Simulation summary

Compound, Symmetry, System, Theory, Remark, Result
Sr2Al6O11, "Pnnm, no. 58", "(0 1 0) face, top layer Sr, then SrO2, from the bulk band edges", r²SCAN, -, IP 4.5 eV
FePt2, Cmcm, "(001) surface, ending in FePt2 over FePt2", r²SCAN, -, atom-projected moment m of the Fe atoms closest to the surface 3.43 Bohr magnetons; atom-projected moment m of the Pt atoms closest to the surface 0.35 Bohr magnetons
NaCuTiS3, "Pnma, no. 62", vacant Cu site (Va_Cu), r²SCAN with HSE06 band edges, further charges may be stable, unpaired electron number in the q = 0 state 1; unpaired electron number in the q = -1 state 0.00
MnNiP, P-62m, "(10-10) surface, ending in Mn over P", r²SCAN, -, average surface stress (fxx + fyy)/2 (positive in tension) 1.9 N/m
ordered Sr0.5Ca0.5F2, "R-3m, no. 166", "(0001) face, top layer F, then Ca and, on the other side, top layer F, then Sr", r²SCAN, -, surface energy averaged over both terminations 0.48 J m-2; occupied surface-state level above the bulk VBM 0.31 eV; onset of empty surface states below the bulk CB edge 0.20 eV; isotropic part of the mean tensile surface stress 1.4 N/m
RbKS, Pnma, "rubidium-on-potassium antisite, under the most favorable growth conditions for the defect", r²SCAN+rVV10 with HSE06 band edges, -, E_form at the VBM (q = 0) 0.07 eV
MgZrN2, "R-3m, no. 166", Nb substitutional on Zr (Nb_Zr), HSE06, -, charge-state transition level (+1/0) referenced to the VBM 2.04 eV; charge-state transition level (+1/0) under the CBM 0.00 eV
Ca2SbF, "Cmce, no. 64", "(0 0 1) face, top layer Sb, then Ca", r²SCAN+rVV10, -, onset of empty surface states below the bulk CB edge 0.53 eV; average surface stress (fxx + fyy)/2 (positive in tension) 0.9 N/m
L12 TiIr3, "Pm-3m, no. 221", "neutral vacant Ti site (Va_Ti), Ti-rich", r²SCAN, -, defect formation energy 5.8 eV
BaSc2Bi2S, P4/mmm, "(101) surface, ending in ScS over Bi", r²SCAN+rVV10, -, electron work function 3.5 eV
ZnInGaO4, R3m, Bi on In's site, HSE06, further charges may be stable, "E_ZPL (hole capture, initial charge 0) 1.53 eV; reorganisation energy λ for hole capture by a centre of charge 0 0.76 eV; ⟨ħω⟩ (h⁺ capture, initial q = 0) 58 meV; Huang–Rhys factor S (lower bound, hole capture, q = 0) 13.0; crossing-point barrier for nonradiative multiphonon hole capture by the center in charge state 0 0.19 eV; peak emission energy Eem for hole capture at charge 0 (if radiative) 0.77 eV"
Ag2PO3F, "C2/c, no. 15", vacant F site (Va_F), DD-RSH-CAM, further charges may be stable, charge-state transition level (+1/-1) referenced to the VBM 3.18 eV; charge-state transition level (+1/-1) under the CBM 1.45 eV